Simulation summary

| Compound | Case | Functional | Remark | Ev(doped) − Ev(undoped) for the lowest sublevel of the split edge [eV] | Spectral weight carried by the lowest component of the split valence band maximum [%] | Doping shift ΔEv of the second-lowest-energy component of the split VB edge [eV] | Spectral weight in the next-to-lowest level arising from valence band edge splitting [%] |
|---|---|---|---|---|---|---|---|
| AlAs:Zn (F-43m, N_Zn = 3.4×10²⁰ cm⁻³, 1.56% of Al sites) | periodic charge-neutral doping, pristine r2SCAN lattice constants, SOC not included | LAK on r²SCAN geometries | not checked against measurements | -0.260 | 14 | 0.088 | 85 |